At the DFT-LDA level, Sr,Ta-codoped polar orthorhombic HfO2 (Pca2₁) with 3.12% Sr and 6.25% Ta on the cation sites (stress-free, one quasi-random Hf29Ta2SrO64 cell) (remark: not checked against measurements) shows a mean high-frequency relative permittivity of 5.20.

According to GGA-PBEsol, P21/c monoclinic HfO2 with cation-site La (3.12%) and anion-site H (1.56%) (stress-free, one quasi-random Hf31LaO63H cell) (remark: not checked against measurements) has a mean high-frequency relative permittivity of 4.96.

At the GGA-PBEsol level, orthorhombic Pca2_1 Hf0.5Zr0.5O2 with La and Y on 6.25% and 6.25% of the cation sites and compensating V_O on 3.12% of the O sites (stress-free, one quasi-random Hf14Zr14La2Y2O62 cell) (remark: not checked against measurements) shows a mean high-frequency relative permittivity of 5.17.

At the r2SCAN+rVV10 level, polar orthorhombic (Pca21) Hf0.5Zr0.5O2 with Al on 6.25% of the cation sites and Cl on 3.12% of the anion sites (stress-free, one quasi-random Hf15Zr15Al2O62Cl2 cell) (remark: not checked against measurements) shows a mean high-frequency relative permittivity of 4.81.

At the r2SCAN+rVV10 level, monoclinic (P21/c) HfO2 with Y on 6.25% of the cation sites and P on 6.25% of the cation sites (stress-free, one quasi-random Hf28Y2P2O64 cell) (remark: not checked against measurements) shows a mean high-frequency relative permittivity of 4.39.

According to GGA-PBEsol, monoclinic (P21/c) HfO2 with Ca on 3.12% of the cation sites and Mo on 3.12% of the cation sites (stress-free, one quasi-random Hf30CaMoO64 cell) (remark: not checked against measurements) has a mean high-frequency relative permittivity of 5.10.

According to r²SCAN, HfO2 in the tetragonal P42/nmc phase with 9.38% yttrium and 9.38% vanadium substitution on the cation sublattice (stress-free, one quasi-random Hf26Y3V3O64 cell) (remark: not checked against measurements; the tetragonal cell is distorted, and is tetragonal only on average; the cell is held, and may deform if free) has a mean high-frequency relative permittivity of 4.85.

According to GGA-PBEsol, tetragonal (P42/nmc) ZrO2 with Sr on 6.25% of the cation sites and Nb on 12.5% of the cation sites (stress-free, one quasi-random Zr26Nb4Sr2O64 cell) (remark: not checked against measurements; the tetragonal cell is distorted, and is tetragonal only on average) has a mean high-frequency relative permittivity of 5.52.

According to DFT-LDA, polar orthorhombic (Pca21) HfO2 with La on 12.5% of the cation sites and F on 6.25% of the anion sites (stress-free, one quasi-random Hf28La4O60F4 cell) (remark: not checked against measurements) has a mean high-frequency relative permittivity of 4.98.

At the DFT-LDA level, tetragonal (P42/nmc) ZrO2 with Mg on 6.25% of the cation sites and Ta on 12.5% of the cation sites (stress-free, one quasi-random Zr26Ta4Mg2O64 cell) (remark: not checked against measurements) shows a mean high-frequency relative permittivity of 5.55.

According to DFT-LDA, polar orthorhombic (Pca21) ZrO2 with Si on 3.12% of the cation sites and Ce on 3.12% of the cation sites (stress-free, one quasi-random Zr30SiCeO64 cell) (remark: not checked against measurements) has a mean high-frequency relative permittivity of 5.53.

According to GGA-PBEsol, tetragonal (P42/nmc) HfO2 with Sc on 9.38% of the cation sites and V on 9.38% of the cation sites (stress-free, one quasi-random Hf26Sc3V3O64 cell) (remark: not checked against measurements; the tetragonal cell is distorted, and is tetragonal only on average; the cell is held, and may deform if free) has a mean high-frequency relative permittivity of 5.41.

At the DFT-LDA level, monoclinic HfO2, space group P21/c, doped with thulium (6.25% of cation sites) and containing 1.56% compensating oxygen vacancies (stress-free, one quasi-random Hf30Tm2O63 cell) (remark: not checked against measurements) shows a mean high-frequency relative permittivity of 4.92.

At the HSE level, monoclinic Hf0.75Zr0.25O2, space group P21/c, doped with calcium (6.25% of cation sites) and containing 3.12% compensating oxygen vacancies (stress-free, one quasi-random Hf23Zr7Ca2O62 cell) (remark: not checked against measurements) shows a mean high-frequency relative permittivity of 4.21.

At the r²SCAN level, Ba,Ta-codoped polar orthorhombic ZrO2 (Pca2₁) with 6.25% Ba and 12.5% Ta on the cation sites (stress-free, one quasi-random Zr26Ta4Ba2O64 cell) (remark: not checked against measurements) shows a mean high-frequency relative permittivity of 5.09.

According to DFT-LDA, HfO2:Y,V (6.25 and 6.25 cat%, respectively) in the monoclinic P21/c phase (stress-free, one quasi-random Hf28Y2V2O64 cell) (remark: not checked against measurements) has a mean high-frequency relative permittivity of 5.33.

According to DFT-LDA, HfO2 in the tetragonal P42/nmc phase with 3.12% magnesium and 6.25% tantalum substitution on the cation sublattice (stress-free, one quasi-random Hf29Ta2MgO64 cell) (remark: not checked against measurements; the cell is held, and may deform if free) has a mean high-frequency relative permittivity of 5.21.

According to r²SCAN, ZrO2:Al,V (3.12 and 3.12 cat%, respectively) in the monoclinic P21/c phase (stress-free, one quasi-random Zr30AlVO64 cell) (remark: not checked against measurements) has a mean high-frequency relative permittivity of 4.90.

At the HSE level, tetragonal P42/nmc Hf0.25Zr0.75O2 with Mg substituting 3.12% of the cation sites and charge-compensating vacancies on 1.56% of the O sites (stress-free, one quasi-random Zr24Hf7MgO63 cell) (remark: not checked against measurements) shows a mean high-frequency relative permittivity of 4.61.

At the DFT-LDA level, Sr,Nb-codoped polar orthorhombic HfO2 (Pca2₁) with 6.25% Sr and 12.5% Nb on the cation sites (stress-free, one quasi-random Hf26Nb4Sr2O64 cell) (remark: not checked against measurements) shows a mean high-frequency relative permittivity of 5.36.

At the GGA-PBEsol level, monoclinic (P21/c) ZrO2 with C on 3.12% of the anion sites and compensating vacancies on 3.12% of the O sites (stress-free, Zr32C2O60 cell) (remark: not checked against measurements) shows a mean high-frequency relative permittivity of 5.58.

According to r2SCAN+rVV10, polar orthorhombic (Pca21) Hf0.5Zr0.5O2 with Se on 1.56% of the anion sites (stress-free, one quasi-random Hf16Zr16O63Se cell) (remark: not checked against measurements) has a mean high-frequency relative permittivity of 5.03.

According to HSE, polar orthorhombic (Pca21) ZrO2 with Na on 6.25% of the cation sites and compensating vacancies on 4.69% of the O sites (stress-free, one quasi-random Zr30Na2O61 cell) (remark: not checked against measurements) has a mean high-frequency relative permittivity of 4.48.

At the GGA-PBEsol level, monoclinic (P21/c) HfO2 with Sr on 3.12% of the cation sites and Mo on 3.12% of the cation sites (stress-free, one quasi-random Hf30SrMoO64 cell) (remark: not checked against measurements) shows a mean high-frequency relative permittivity of 5.11.

At the GGA-PBEsol level, ZrO2:Ba,W (3.12 and 3.12 cat%, respectively) in the monoclinic P21/c phase (stress-free, one quasi-random Zr30BaWO64 cell) (remark: not checked against measurements) shows a mean high-frequency relative permittivity of 5.41.

At the r2SCAN+rVV10 level, a monoclinic (P21/c) HfO2 supercell with 12.5 La atoms per 100 cation sites and 3.12 compensating vacancies per 100 O sites, with the dopants filling consecutive cation planes stacked along [001] of the polar phase (stress-free, Hf28La4O62 cell) (remark: not checked against measurements) shows a mean high-frequency relative permittivity of 4.54.

According to r2SCAN+rVV10, monoclinic Hf0.75Zr0.25O2, space group P21/c, doped with magnesium (6.25% of cation sites) and containing 3.12% compensating oxygen vacancies (stress-free, one quasi-random Hf23Zr7Mg2O62 cell) (remark: not checked against measurements) has a mean high-frequency relative permittivity of 4.51.

At the HSE level, polar orthorhombic (Pca21) HfO2 with Y on 6.25% of the cation sites and H on 3.12% of the anion sites (stress-free, one quasi-random Hf30Y2O62H2 cell) (remark: not checked against measurements) shows a mean high-frequency relative permittivity of 4.40.